dissociation of SbH3 into SbH2 and H in the gas phase by ωB97M-V//ωB97X-D3(BJ) (remark: not checked against measurements) -> bond dissociation energy at 0 K 2.77 eV
the gas-phase dissociation NH3 → NH2 + H by B2GP-PLYP-D3(BJ)//ωB97X-D3(BJ) (remark: not checked against measurements) -> bond dissociation energy at 0 K 4.45 eV
the gas-phase dissociation MeCH=NH → CH3CNH + H, parent molecule: ethanimine by ωB97M-V//ωB97X-D3(BJ) (remark: not checked against measurements) -> bond dissociation energy at 0 K 4.04 eV
gas-phase dissociation SiMe2(OiPr) → SiMe(OiPr) + CH3 by CCSD(T)//ωB97X-D3(BJ) (remark: not checked against measurements) -> bond dissociation energy at 0 K 2.15 eV
the gas-phase dissociation SnH3(NEt2) → SnH3 + NEt2 by PBE0-D3(BJ)//ωB97X-D3(BJ) (remark: not checked against measurements) -> bond dissociation energy at 0 K 2.37 eV
the gas-phase dissociation RhMeCl → RhMe + Cl by B2GP-PLYP-D3(BJ)//ωB97X-D3(BJ) (remark: not checked against measurements; a ground state's spin is unsure) -> bond dissociation energy at 0 K 3.29 eV
gas-phase dissociation TaEtCl4 → TaCl4 + C2H5 by B2GP-PLYP-D3(BJ)//ωB97X-D3(BJ) (remark: not checked against measurements) -> bond dissociation energy at 0 K 2.32 eV
gas-phase dissociation SnCl2(PMe3) → SnCl2 + PMe3 by PBE0-D3(BJ)//ωB97X-D3(BJ) (remark: not checked against measurements) -> bond dissociation energy at 0 K 1.21 eV
gas-phase dissociation LuMe2 → LuMe + CH3 by CCSD(T)//ωB97X-D3(BJ) (remark: not checked against measurements) -> bond dissociation energy at 0 K 1.96 eV
bond scission in a free Ni(CO)(N2) molecule to form Ni(N2) and CO by r²SCAN-D4//ωB97X-D3(BJ) (remark: not checked against measurements) -> bond dissociation energy at 0 K 2.61 eV
gas-phase dissociation NiH(dmap) → NiH + dmap, dmap: 1-dimethylamino-2-propoxo by r²SCAN-D4//ωB97X-D3(BJ) (remark: not checked against measurements) -> bond dissociation energy at 0 K 3.75 eV
the gas-phase dissociation AlH(OH) → AlH + OH by B2GP-PLYP-D3(BJ)//ωB97X-D3(BJ) (remark: not checked against measurements) -> bond dissociation energy at 0 K 4.06 eV
the gas-phase dissociation NbCl4(NHMe) → NbCl4 + NHMe by PBE0-D3(BJ)//ωB97X-D3(BJ) (remark: not checked against measurements) -> bond dissociation energy at 0 K 2.53 eV
gas-phase dissociation Mo(MeCp)(NO) → Mo(MeCp) + NO by B2GP-PLYP-D3(BJ)//ωB97X-D3(BJ) (remark: not checked against measurements; a ground state's spin is unsure; spin-contaminated) -> bond dissociation energy at 0 K 3.35 eV
dissociation of RuO2I into RuO2 and I in the gas phase by r²SCAN-D4//ωB97X-D3(BJ) (remark: not checked against measurements) -> bond dissociation energy at 0 K 2.84 eV
the gas-phase dissociation V(NEtMe) → V + NEtMe by r²SCAN-D4//ωB97X-D3(BJ) (remark: not checked against measurements; a ground state's spin is unsure) -> bond dissociation energy at 0 K 3.47 eV
gas-phase dissociation AlMe(PH3) → Al(PH3) + CH3 by ωB97M-V//ωB97X-D3(BJ) (remark: not checked against measurements) -> bond dissociation energy at 0 K 2.97 eV
dissociation of SiHFBr into SiFBr and H in the gas phase by r²SCAN-D4//ωB97X-D3(BJ) (remark: not checked against measurements) -> bond dissociation energy at 0 K 2.11 eV
gas-phase dissociation Zn(allyl)Me → ZnMe + allyl by CCSD(T)//ωB97X-D3(BJ) (remark: not checked against measurements) -> bond dissociation energy at 0 K 2.61 eV
gas-phase dissociation SiHMeCl → SiMeCl + H by PBE0-D3(BJ)//ωB97X-D3(BJ) (remark: not checked against measurements) -> bond dissociation energy at 0 K 2.51 eV
dissociation of CH2Br into CHBr and H in the gas phase by B2GP-PLYP-D3(BJ)//ωB97X-D3(BJ) (remark: not checked against measurements; a ground state's spin is unsure) -> bond dissociation energy at 0 K 4.40 eV
dissociation of gaseous Ir(OAc) into Ir and OAc by CCSD(T)//ωB97X-D3(BJ) (remark: not checked against measurements; a ground state's spin is unsure) -> bond dissociation energy at 0 K 3.19 eV
bond scission in a free Mo(CO)2 molecule to form Mo(CO) and CO by ωB97M-V//ωB97X-D3(BJ) (remark: not checked against measurements; a ground state's spin is unsure) -> bond dissociation energy at 0 K 1.60 eV
dissociation of GeBr3 into GeBr2 and Br in the gas phase by B2GP-PLYP-D3(BJ)//ωB97X-D3(BJ) (remark: not checked against measurements) -> bond dissociation energy at 0 K 1.50 eV